{"compound": "In migration along the fcc Rh Σ11 (113)[1-10] symmetric tilt GB", "method": "r2SCAN meta-GGA", "remark": "this method missed its lab check", "substitutional In energy relative to the most stable In site there [eV]": 0.00, "relative stability of the In_Rh–V_Rh pair (energy above the most stable In state there) [eV]": 0.98}